First-principles data

crystal	symmetry	case	method	remark	result
Ga6AlSb7	Cm	Sb(Ga)⁰ center (site 4 of 6), supercell size: 42 atoms, reference: pure elements	HSE	doubtful: it includes the strain energy of another functional's geometry	defect formation energy 2.42 eV
HfZrTi2As2	Cmcm	-	GGA-PBEsol	-	density of states within about 0.4 eV of the Fermi level 0.574 states/eV per atom; shear modulus (Hill average) 76.22 GPa; Young's modulus (Hill average) 195.9 GPa; highest zone-centre vibration of the computed cell 358.1 cm⁻¹; energy of mixing from ZrTiAs and HfTiAs in the I4/mmm structure 0.494 meV/atom; Poisson's ratio (Hill average) 0.285
Ge5Sb3	Pm-3m	-	AM05	-	computed band gap 0.00 eV
In3Al5PAs7	R3m	-	r²SCAN	-	lattice constant a 4.105 Å; lattice constant c 80.78 Å
FeTi2Si2	C2/m	(0 1 0)-oriented surface, t_film = 7.5 Å	mBEEF	-	work function 4.51 eV
Fr2NbSeBr5	I4mm	(1 0 0)-oriented surface, t_film = 3.8 Å	r²SCAN	-	ionization energy 6.17 eV
VRhSb	F-43m	(1 1 0)-oriented surface, t_film = 10.6 Å	GGA-PBEsol	-	surface energy 1.40 J/m2
Ca4PrB3O10	Cm	-	GGA-PBEsol	-	largest spin moment on one atom 1.868 μB
SnGeSeTe	R3m	(11-20)-oriented surface, t_film = 8.4 Å	r²SCAN	-	electron affinity 4.00 eV
Sc2RuSn	P4/mmm	(1 1 0)-oriented surface, t_film = 6.8 Å	HSE03	-	work function 4.00 eV
Fe2Pt2Ni3	I4/mmm	-	GGA-PBEsol	-	lowest optical phonon at the zone centre (negative if imaginary) 51.80 cm⁻¹
Na4BeAlSi4O12Cl	I-4	Si(i)⁰ center, 46-atom simulation cell	SCAN0	doubtful	computed widest gap near the Fermi level 3.705 eV
Pd7Al	Fm-3m	neutral Pd-on-Al antisite, 32-atom cell	r²SCAN	-	mean outward shift of the defect site's first shell of neighbours 0.044 Å; largest shift of a host atom 0.044 Å
Zr2SnSiTe2	P-4m2	Hf(Zr) center, 1/8 substitution	HSE	-	computed gap between filled and empty levels 0.000 eV
Pt2Pd7	P-62m	(10-10)-oriented surface, t_film = 6.6 Å	HISS	-	computed band gap 0.00 eV
Sr2MgPd4Sb3	P-4m2	V(Sb)⁰ center (5-fold site), supercell size: 30 atoms, reference: pure elements	DFT-LDA	doubtful: it includes the strain energy of another functional's geometry	defect formation energy 3.35 eV
Fr2AgBiI6	Fm-3m	Sn(Bi) center, 1/4 substitution	r²SCAN	-	computed widest gap near the Fermi level 0.411 eV; computed gap between filled and empty levels 0.000 eV
Au5Ag4Zn	P4/mmm	(101) surface, 11.4 Å film	r2SCAN+SOC	doubtful: it includes the strain energy of another functional's geometry	surface energy 1.12 J/m2
GaAlPAs	P3m1	(11-20)-oriented surface, t_film = 7.8 Å	r²SCAN	-	surface energy 0.77 J/m2
MgSc2Zn	Fm-3m	-	r²SCAN	-	energy of formation -0.20 eV/atom
Mg2Ir5GaB2	P4/mbm	-	rev-vdW-DF2	-	density of states within about 0.4 eV of the Fermi level 0.300 states/eV per atom
NaF3	R-3m	(11-20)-oriented surface, t_film = 7.4 Å	HSE	-	computed band gap 4.37 eV
Ta2NbMoB4	Amm2	He(i)⁰ center, supercell size: 24 atoms, reference: pure elements	HSE	doubtful: it includes the strain energy of another functional's geometry	defect formation energy 6.36 eV
La3YGa4	P4/mmm	La(Y)⁰ center, supercell size: 32 atoms, reference: pure elements	HSE	doubtful: it includes the strain energy of another functional's geometry	defect formation energy 0.11 eV
Ruddlesden-Popper Sr3Fe2O6	I4/mmm	Cd substituting for Fe, 1 in 8	vdW-DF2	not the ground state; doubtful: it includes the strain energy of another functional's geometry	substitution energy 1.42 eV
PbTe2	Pnnm	(001) surface, 7.1 Å film	r²SCAN	-	work function 4.47 eV
HfAu2Zn	Fm-3m	-	r2SCAN+SOC	-	energy of formation -0.48 eV/atom
Mg2La3Ag	P4/mmm	Zn(Ag) center, 1/4 substitution	r²SCAN	-	substitution energy -0.04 eV
Zr2WTiTe8	C2/m	-	rVV10	-	lattice constant a 13.49 Å; lattice constant b 7.725 Å; lattice constant c 6.665 Å; density 6.862 g/cm³; mean distance to the nearest neighbour 2.832 Å; β of the conventional cell 90.26 °
ErSeI	Pmmn	2D sheet, 2L	r2SCAN+D3(BJ)	not the ground state	ionization energy 6.47 eV
Ga2BP3	P3m1	V(Ga)⁰ center (site 4 of 4), supercell size: 48 atoms, reference: pure elements	MS1	doubtful: it includes the strain energy of another functional's geometry	defect formation energy 3.64 eV
SnSi6Ge7	Cm	Sb(Ge) center (site 7 of 7), 1/21 substitution	r2SCAN+SOC	doubtful	substitution energy 1.10 eV